First-principles data

LaAuGa2 (#166), (0001) biaxial strain, ε∥ = +3%, ε⊥ = 0 | PET-MAD-S 1.6 (machine-learned potential) | E_strained − E_unstrained: 25.75 meV/atom | average in-plane normal stress (+ tensile, − compressive): 5.945 GPa
WRu3Si4 (R3) | PBEsol | formation enthalpy: -0.55 eV atom⁻¹
LaScO3 (#161) | r²SCAN | single-crystal elastic constant C33: 147.5 GPa | single-crystal elastic constant C44: 81.67 GPa | Poisson's ratio (Hill): 0.256 | polycrystalline longitudinal elastic wave velocity vl: 6.456 km s⁻¹ | shear sound speed (polycrystalline): 3.698 km s⁻¹ | ΘD (elastic): 514.6 K
YScCu2O2Se2 (P4mm) | r2SCAN+D3(BJ)-ATM | formation enthalpy: -2.13 eV atom⁻¹